| Crystal | Space group | Case | Functional | Remark | Result |
|---|---|---|---|---|---|
| aluminum antimonide | F-43m | primary knock-on aluminum atom, primary knock-on atom with 4 bonds to Sb, given 20.6 eV of kinetic energy along [-1 0.15 0.55], 46° from head-on with a bonded neighbor, aimed 1.2 Å wide of the Sb atom 5.0 Å ahead, one 144-atom simulation at 0 K | r2SCAN molecular dynamics | - | E_kin of the PKA at 36.29 fs 3.52 eV; E_kin of the PKA at 54.05 fs 7.04 eV; E_kin of the PKA at 82.38 fs 1.36 eV; E_kin of the PKA at 122.63 fs 1.62 eV; E_kin of the PKA at 182.13 fs 1.75 eV; E_kin of the PKA at 274.01 fs 0.65 eV |
| amorphous In-Ga oxide (In:Ga = 3:1) | - | O atom (neighbours Ga at 1.98 Å (which has 5 O), In at 2.19 Å (4 O), In at 2.26 Å (6 O), In at 2.30 Å (5 O); 2.63 Å from the defect) at an O vacancy holding one H (charge +1; as H on metal; the missing O was bonded to 3 In and 1 Ga; nearest metals In at 2.1 Å, In at 2.1 Å, Ga at 2.4 Å, In at 2.6 Å and In at 3.6 Å) | LAK on r2SCAN geometries | such values missed their lab check; a learned potential made the glass | C_Q(¹⁷O) -1.44 MHz; EFG asymmetry parameter η 0.55 |